{"compound": "InBP2", "space_group": "No. 160", "system": "S at the P position (next to 3 B), S doping level: 6.25%", "method": "r2SCAN", "remark": "doubtful: the cells may differ in a second way, such as a distortion that only some of them made, so their differences needn't come from the stated change", "average DOS within approximately ±0.4 eV of the Fermi level [states/eV per atom]": 0.163}
{"compound": "Sn3Mg6Ba2", "space_group": "No. 189", "method": "HSE06", "average DOS within approximately ±0.4 eV of the Fermi level [states/eV per atom]": 0.301}
{"compound": "InWBa2O6", "space_group": "No. 225", "system": "Cs at the Ba position, 1 out of 8", "method": "SG4", "average DOS within approximately ±0.4 eV of the Fermi level [states/eV per atom]": 0.539}
{"compound": "AlZnCuNi", "space_group": "No. 99", "system": "neutral Cu vacancy, supercell size: 32 atoms", "method": "PBEsol", "average DOS within approximately ±0.4 eV of the Fermi level [states/eV per atom]": 0.365}
{"compound": "Al6Co5Fe", "space_group": "No. 65", "system": "neutral interstitial B atom, supercell size: 36 atoms", "method": "HSE06", "average DOS within approximately ±0.4 eV of the Fermi level [states/eV per atom]": 0.133}
{"compound": "ordered PdBiTe0.5Se0.5", "space_group": "No. 4", "method": "optB88-vdW", "average DOS within approximately ±0.4 eV of the Fermi level [states/eV per atom]": 0.436, "mixing enthalpy with respect to P213 PdBiSe and P213 PdBiTe [meV atom⁻¹]": 9.698}
{"compound": "ordered Mg0.5Zn0.5Pd", "space_group": "No. 139", "system": "neutral Mg-on-Zn antisite, supercell size: 32 atoms", "method": "HISS", "average DOS within approximately ±0.4 eV of the Fermi level [states/eV per atom]": 0.207}
{"compound": "Zn7Ag2Ca3", "space_group": "No. 166", "method": "r2SCAN", "average DOS within approximately ±0.4 eV of the Fermi level [states/eV per atom]": 0.441}
{"compound": "PdTa2", "space_group": "No. 69", "system": "Nb at the Ta position, 1 out of 18", "method": "r2SCAN", "average DOS within approximately ±0.4 eV of the Fermi level [states/eV per atom]": 0.745}
{"compound": "Zr3CN", "space_group": "No. 160", "method": "r2SCAN+D3(BJ)", "average DOS within approximately ±0.4 eV of the Fermi level [states/eV per atom]": 0.505}
{"compound": "ZnCuNiRh", "space_group": "No. 216", "system": "Cd at the Cu position, 1 out of 8", "method": "PBEsol", "average DOS within approximately ±0.4 eV of the Fermi level [states/eV per atom]": 1.223}
{"compound": "MnPd2Te4", "space_group": "No. 141", "method": "r2SCAN", "average DOS within approximately ±0.4 eV of the Fermi level [states/eV per atom]": 0.618, "spin polarisation near the Fermi level [%]": -14.06, "largest local spin magnetic moment μ_spin [μ_B]": 3.664}
{"compound": "Hf3Ge2", "space_group": "No. 127", "method": "HSEsol", "average DOS within approximately ±0.4 eV of the Fermi level [states/eV per atom]": 0.500}
{"compound": "Mo5NbTaP7", "space_group": "No. 156", "system": "neutral interstitial H atom, supercell size: 42 atoms", "method": "r2SCAN", "average DOS within approximately ±0.4 eV of the Fermi level [states/eV per atom]": 0.406}
{"compound": "Y3IrPd2Al3", "space_group": "P31m", "system": "Au substituting for Pd, 1 in 6", "method": "r2SCAN+SOC", "remark": "doubtful: the average over energy may be far from the value at the Fermi level itself, and can even change the other way", "average DOS within approximately ±0.4 eV of the Fermi level [states/eV per atom]": 0.638}
{"compound": "SnPtLa", "space_group": "No. 157", "system": "neutral Pt vacancy (next to 3 La and 6 Sn), supercell size: 27 atoms", "method": "HISS", "average DOS within approximately ±0.4 eV of the Fermi level [states/eV per atom]": 0.319}